First-principles data

When Ag6SbAsO8 (P23, No. 195) is calculated with HSE06 hybrid DFT (remark: doubtful: it includes the strain energy of another functional's geometry), the energy of mixing from Ag3AsO4 and Ag3SbO4 in the P-43n structure is 4.398 meV/atom.